First-principles data

SOGGA gives the lanthanum indium bismuth selenide LaIn2BiSe4 in P2/m, no. 10 (+2.4% biaxial strain in the (010) plane) a mean atomic volume of 29 Å³ per atom.

r2SCAN gives Be3Mg3SeTe5 in P3m1, no. 156 a mean atomic volume of 27 Å³ per atom.

PBEsol predicts that In6AsN5 in P31m, no. 157 has a mean atomic volume of 17 Å³ per atom.

LAK predicts that the strontium rhodium iridium germanide SrRhIrGe2 in I-4m2, no. 119 (+1% biaxial strain in the (110) plane) has a mean atomic volume of 20 Å³ per atom.